First-principles data

Within PBEsol, Ru₃Mo₃Al₂ (space group No. 155) is found to have a formation enthalpy of -0.17 eV per atom.
Within PET-OMAD-S (machine-learned potential), LaCu₄In (space group No. 65) is found to have a formation enthalpy of -0.16 eV per atom.
Sr₂YFeO₆ (space group No. 225) was studied in HSE06 (remark: not the ground state), where its formation enthalpy equals -2.47 eV per atom.
Within HSE06, full-Heusler HfPd₂Sn is found to have a formation enthalpy of -0.89 eV per atom.
Sr2YAgTe4 (space group P2/m) was studied in PBEsol, where its formation enthalpy equals -1.24 eV per atom.
In₇P₃Bi₂Sb₂ (space group No. 160) was studied in MS1 (remark: doubtful: it includes the strain energy of another functional's geometry), where its formation enthalpy equals -0.07 eV per atom.
Ca₂PdAgP₂ (space group No. 187) was studied in SCAN, where its formation enthalpy equals -0.98 eV per atom.
Within r²SCAN+D3(BJ), ordered Ga₀.₅Al₀.₅P₀.₇₅Sb₀.₂₅ (space group No. 5) (remark: doubtful: it includes the strain energy of another functional's geometry) is found to have a formation enthalpy of -0.47 eV per atom.
ordered Rb₃TeSe₀.₅S₀.₅ (space group No. 143) was studied in LDA+SOC (remark: doubtful: it includes the strain energy of another functional's geometry), where its formation enthalpy equals -1.01 eV per atom.
Within PBEsol, Cu₈Ag (space group No. 139) is found to have a formation enthalpy of 0.04 eV per atom.
Within r²SCAN+D3(BJ)+SOC, Mg₃AgZn₂ (space group No. 123) is found to have a formation enthalpy of -0.12 eV per atom.
ordered AgMgInTe₀.₅Se₂.₅ (space group No. 1) was studied in PET-OMat-S (machine-learned potential), where its formation enthalpy equals -0.64 eV per atom.
Within HSE06, BaBi₂Al₂O₇ (space group No. 155) is found to have a formation enthalpy of -2.29 eV per atom.
Sb4Se3 (space group R-3m) was studied in vdW-DF-cx (remark: doubtful: it includes the strain energy of another functional's geometry), where its formation enthalpy equals -0.20 eV per atom.
Within SCAN+rVV10, Rb₂YScS₄ (space group No. 164) is found to have a formation enthalpy of -2.13 eV per atom.
Within RPA@r²SCAN, CsPbIrH₆ (space group No. 156) is found to have a formation enthalpy of -0.10 eV per atom.
RhCu₂In (space group No. 119) was studied in LDA, where its formation enthalpy equals -0.12 eV per atom.
Within optB88-vdW, Zn₄Hg₂Se₄TeS (space group No. 8) is found to have a formation enthalpy of -0.48 eV per atom.
Hf₂MoAg (space group No. 225) was studied in HSE06 (remark: doubtful: it includes the strain energy of another functional's geometry), where its formation enthalpy equals 0.02 eV per atom.
In2AlGaS4 (space group P1) was studied in BEEF-vdW, where its formation enthalpy equals -0.77 eV per atom.
Pb5Ge2S5Se2 (space group R3m) was studied in MACE-MPA-0 (machine-learned potential), where its formation enthalpy equals -0.44 eV per atom.
Within MS-B86bl, Rb₆OPo₂ (space group No. 164) is found to have a formation enthalpy of -0.87 eV per atom.
Rb₃Cu₂I₅ (space group No. 71) was studied in r2SCAN, where its formation enthalpy equals -1.18 eV per atom.
Within RPA@r²SCAN, ZrTeHI (space group No. 160) is found to have a formation enthalpy of -0.98 eV per atom.